FN3O2S in Cc by r²SCAN+rVV10 → average volume per atom 13.6 Å^3/atom
Na2SnSe3 in P21/c, neutral Se vacancy by r2SCAN meta-GGA → M_tot(with vacancy) − M_tot(pristine) 0.00 μ_B
Zr2WO6 in C2/m, (001) surface by r²SCAN+U+rVV10 → γ_surf 1.23 J m-2
CuPt3Y2 in P63/mmc, (20-23) surface plane by r2SCAN meta-GGA → γ_surf 1.58 J m-2
CuIn3P2Te2 in P-4m2, (001) surface plane by r²SCAN+rVV10 (remark: may be polar) → γ_surf 1.03 J m-2
AlBaGaSe4 in P4/nbm by r²SCAN+rVV10 → smallest splitting between the lowest and next conduction bands near the conduction band minimum 1.75 eV, electron effective mass in the lightest direction 0.24 m_0, maximum directional electron effective mass 0.43 m_0, magnitude of the exchange splitting of the conduction band edge 0.00 eV, interband spacing to the next-higher band at the electron band edge 1.95 eV, minimum energy spacing between the highest and second-highest valence bands near the band edge 0.00 eV
ordered ZnTe0.25Se0.75 in R3m by r²SCAN+rVV10 → total magnetic moment per atom 0.00 μ_B/atom
BeHg3Te4 in I-42m by G₀W₀@r²SCAN (with r²SCAN's spin-orbit coupling added) → computed G0W0+SOC direct band gap 0.64 eV, computed minimum direct gap minus fundamental gap from G0W0 with spin-orbit coupling 0.00 eV
Cu4IS3 in Pmn21 by r²SCAN+rVV10 → G 18 GPa, modulus of elasticity 50 GPa
Ca2Li3 in Fdd2, (111) surface plane by r2SCAN meta-GGA (remark: on the Li2Ca side of (111), next to Ca and Li) → energy of dissociatively adsorbed NH3 with adjacent fragments, using the r²SCAN functional -2.01 eV
Ge2LiTe3 in C2/m by r²SCAN+rVV10 → density 5.20 g cm⁻³, decomposition energy (negative if stable) 46 meV per atom, cohesive energy of the solid 3.16 eV/atom
MgTiN2 in R-3m by DFT (PBEsol) → total magnetic moment per atom 0.00 μ_B/atom
KLiO in P4/nmm by r²SCAN+rVV10 → density 2.71 g cm⁻³, decomposition energy (negative if stable) 8 meV per atom, cohesive energy of the solid 3.40 eV/atom
O3Sn2Sr in Pcca by G0W0 with spin-orbit coupling → computed E_g 3.72 eV
arsenolite (As4O6) in Fd-3m, germanium dopant on an arsenic site by the study of a defect in HSE06 (with r²SCAN+rVV10's lattice and size correction) → donor ionisation energy E_C − E_D calculated with HSE06 4.69 eV, acceptor transition level of the defect above the valence band maximum (HSE06) 2.57 eV, deepest defect transition level measured from the nearer of the VBM and CBM (HSE06) 2.57 eV
Be8CaCd7P32Sn16 in P-4 by r²SCANh → average volume per atom 22.6 Å^3/atom
Cd3O6Re in P21/c by r2SCAN meta-GGA → average volume per atom 12.4 Å^3/atom
defect chalcopyrite CdIn2Se4 in I-4 by r²SCAN+rVV10 → average volume per atom 28.6 Å^3/atom
Mg3O6W in R3 by r²SCAN+rVV10 → computed E_g 3.76 eV
CdGaSbTe in R3m, interstitial aluminum atom by the study of a defect (r²SCAN+rVV10, against HSE06's band edges) → defect formation energy E_f (E_F at midgap, most favorable chemical potentials) 1.80 eV, formation energy of the interstitial with the Fermi level at midgap, referenced to the pure element 1.74 eV
BeCdP4Sn2 in I-4 by r²SCAN+rVV10 → density 4.49 g cm⁻³, decomposition energy (negative if stable) 24 meV per atom, cohesive energy of the solid 3.50 eV/atom
Ga2Se5 in C2/m by r2SCAN meta-GGA → clamped-ion permittivity ε_∞ computed with the r2SCAN functional 8.96
InKMo6S6 in P-6 by r2SCAN meta-GGA → ΔH_f -0.78 eV/atom
F5Sr2 in Ibam, (010) surface plane by r2SCAN meta-GGA → ionization potential 8.32 eV
NbFeBe in Imma by DFT (PBEsol) → maximum local magnetic moment 1.10 μ_B, magnetization 0.00 T, absolute DOS spin polarization at E_F 0.00 %, energy change from FM to the most stable non-FM ordering -5 meV per magnetic atom
B3TaV in Cmcm, dilute Cd impurity by r2SCAN meta-GGA → solution enthalpy ΔH_sol of cadmium 3.21 eV, solution energy of Cd at the solubility limit 3.21 eV, relaxation volume of the Cd solute 6.6 Å^3
In15WSe16S8 in Cm by r²SCAN+rVV10 → total magnetic moment per atom 0.03 μ_B/atom
Y3Ir in Pnma by r2SCAN meta-GGA → elongation ratio of the Wulff shape 1.07, flatness of the equilibrium crystal habit 1.071, dominant facet family's share of the equilibrium crystal shape (ECS) area 24 %, ⟨γ⟩_Wulff 1.12 J m-2, formation energy of a 5 nm nanoparticle -0.363 eV/atom, particle sphericity from the Wulff construction 0.97
Bi2OSc4 in I4/mmm by r²SCAN+rVV10 → compression modulus 82 GPa
Chevrel-phase Mo6Se8Y, (11-20) surface plane by r2SCAN meta-GGA → γ_surf 0.44 J m-2
MgPt2Sc3 in Pmc21, (010) surface plane by r2SCAN meta-GGA → electron work function 3.54 eV
Cl7Cs3Sr2 in I4/mmm by r2SCAN meta-GGA → total magnetic moment per atom 0.00 μ_B/atom